DFT results

When C on Si's site next to a vacancy of N in beta-Si3N4 [P63/m] (charge 0, spin 1/2, on the N site with 3 Si at a mean 1.73 Å, about Cs symmetry, nucleus: N with 1 C at 1.46 Å and 2 Si at 1.76 to 1.78 Å, 1.46 Å from the atom with the most spin, mean of 2 alike) is calculated with DD-PBE0 on HSE06 geometries (remark: the sign means little, as η is near 1), the ¹⁴N quadrupole coupling constant e²qQ/h is -3.57 MHz.